DFT results

According to GGA-PBEsol, Mg diffusion in Cu (bulk) (remark: the same calculation in r2SCAN missed its lab check) has a migration barrier of the pair of substitutional Mg and a vacancy on Cu sites of 0.79 eV.

According to r2SCAN+rVV10, the reaction SiH2Cl2(g) + Cl* → H* + SiHCl3(g) (exchange with a surface group; the two bonds swap partners) at a surface Ge atom on Cl-covered Ge(001)-2×1 (2.56 nm² cell) has a zero-point correction to the activation barrier (from the adsorbed state) of -0.04 eV, a zero-point correction to the transition-state energy (relative to the separated reactants) of -0.02 eV, a zero-point correction to the adsorption energy before reaction of 0.02 eV and a zero-point correction to the reaction energy (from the separated reactants to the separated products) of -0.01 eV.

At the r²SCAN level, the P-decorated bcc Mo Σ11(113)[1-10] symmetric tilt GB (substitutional (Mo replaced), solute loading 1.01 atoms per nm²) shows a shortest P-Mo distance of 2.43 Å, a Bader charge of the P solute of -1.17 e and an expansion normal to the boundary, relative to the clean one of -0.06 Å.

At the r²SCAN level, Ag in solid solution in NbSi2 (space group #180) (chemical potentials bounded by the elemental phases or spontaneous vacancy formation, competing compounds not considered) (remark: not checked against measurements) shows an equilibrium activation energy of diffusion as an interstitial, from its most stable site (Nb-rich) of 4.24 eV and an equilibrium activation energy of diffusion as an interstitial, from its most stable site (Si-rich) of 3.44 eV.

According to PBEsol ΔSCF on HSE06 geometries, an Al atom (bonded to 1 H at 1.76 Å and 4 N at 1.93 to 2.00 Å; bonded to the added H; 1.6 Å into the Al0.25Ga0.75N from the interface at the Ga face (0001) of GaN) at interstitial H (charge -1; 2.3 Å into the Al0.25Ga0.75N from the interface at the Ga face (0001) of GaN) in a stack of pseudomorphic Al0.25Ga0.75N on GaN(0001) (remark: atoms' shifts narrowly missed their lab check; one small model of the interface; the alloy is an ordered stand-in; the frozen core made Al's shifts 12% off in test molecules) has a core-level Al 2p binding-energy shift (relative to the mean line inside the Al0.25Ga0.75N without the defect) of -0.57 eV, an initial-state part of the Al 2p shift (relative to the mean line inside the Al0.25Ga0.75N without the defect) of -0.47 eV and a final-state (screening) part of the Al 2p shift (relative to the mean line inside the Al0.25Ga0.75N without the defect) of -0.10 eV.

At the BEEF-vdW on rescaled rev-vdW-DF2 geometries level, N-terminated ε-TaN(10-11) with one Ta atom 3.3 Å below the surface replaced by Mo (remark: the same calculation in rev-vdW-DF2 missed its lab check on pure metals) shows a substitution energy (Mo taken from solid Mo, Ta returned to solid Ta) of 1.23 eV.

According to r²SCAN, a C-on-Si substitution paired with a vacancy on the N sublattice (CSi–VN) in β-Si3N4 (on N bonded to 3 Si at 1.74 Å on average, magnetization 1 μB per cell at charge -2 and 0 μB per cell at charge -3, not the lowest-energy form at charge -2) (remark: it has rearranged away from the named sites; the same atoms are lower as another defect; from an extrapolated curve; such barriers missed their lab check, and real ones can be far lower) has a classical capture barrier from the configuration-coordinate curves (hole capture at charge -3) of 1.08 eV.

According to r²SCAN, Zn2SnO4 (P4122) with 3.12% F substitution for O (1.5×10²¹ cm⁻³) (periodic array of neutral dopants, site beside 3 Zn and 1 Sn, at the undoped r2SCAN lattice, site symmetry 1) (remark: not checked against measurements; another form is close in energy, and other methods may prefer it) has a mean nearest-neighbor distance of F of 2.225 Å, a shortest nearest-neighbor distance of F of 2.121 Å, a longest nearest-neighbor distance of F of 2.364 Å, a displacement of F from the lattice site of 0.13 Å, a mean nearest-neighbor distance of the replaced atom in the undoped host of 2.042 Å and a mean linear lattice strain if the cell were freed of 0.382 %.